Computed values

monoclinic Cd6 S5 Se1 [#12] | CHGNet 0.3.0 (machine-learned potential) | volume 21.3 Å³/atom
orthorhombic Hf1 P2 S6 [#43], +1% (001) biaxial strain, out-of-plane dimension fixed | GGA-PBEsol | m_h* (harmonic average over directions) 1.528 m_e | energy relative to the unstrained structure 0.168 meV per atom | ⟨σ_∥⟩ (tension positive) 0.198 GPa
TiTaGe2 [Cmmm], at 5 GPa | GGA-PBE | volume 16.0 Å³/atom
orthorhombic Co3 Pd1 [#47] | PET-OMat-S (machine-learned potential) | bulk modulus K 168 GPa
orthorhombic O6 Pb2 Sn1 Ti1 [#25] | GGA-PBE | ΔE_f -1.85 eV per atom
Sr2TiSnO6 [P4/mbm] | MACE-MPA-0 (machine-learned potential) | ΔE_f -2.83 eV per atom
rhombohedral Co1 Cu2 Ni2 [#160], P = 5 GPa | GGA-PBEsol | DOS near E_F (about ±0.2 eV) 0.934 states/eV per atom | spin polarisation in the vicinity of the Fermi level -51.53 % | largest single-site spin moment (m_max) 1.594 μ_B
orthorhombic Ge2 Nb1 Ti1 [#38] | LDA | ΔE_f -0.41 eV per atom
MoO3, sheet | LAK | m_h* (harmonic average over directions) 1.234 m_e
hexagonal Co4 Lu1 Ni1 [#187] | MACE-MPA-0 (machine-learned potential) | volume 13.5 Å³/atom
rhombohedral ordered InP0.875As0.125 [#146] | r²SCAN | lattice parameter along the a axis 10.27 angstrom | lattice constant c 12.55 angstrom | crystallographic density D_x 5.263 g/cc | average distance from each atom to its closest neighbor 2.537 angstrom | shortest As–neighbor distance in the first coordination shell 2.600 angstrom | longest As bond length in the first coordination shell 2.680 angstrom
cubic tantalum carbide | MS2 | calculated bandgap energy 0.00 eV
α-quartz silica, -3% (0001) biaxial strain, out-of-plane dimension fixed | revPBE | lowest ω_opt(Γ) (< 0 if imaginary) 119.4 cm-1
monoclinic Nb1 O8 Ti1 V1 W1 [#8] | GGA-PBE | calculated bandgap energy 0.00 eV
rhombohedral ordered In0.5Ga0.5P [#160], under biaxial strain of +1% in the (0001) plane | GGA-PBE | m_h* (harmonic average over directions) 0.144 m_e | energy relative to the unstrained structure 1.973 meV per atom | ⟨σ_∥⟩ (tension positive) 1.385 GPa
tetragonal Be1 Ta2 [#140] | GGA-PBEsol | crystallographic density D_x 14.19 g/cc | average distance from each atom to its closest neighbor 2.509 angstrom | lattice parameter along the a axis 5.991 angstrom | lattice constant c 4.837 angstrom | ⟨d⟩ from the Be site to its 10 NNs 2.527 angstrom [measured: a = 6.01, c = 4.89 Å (C16)]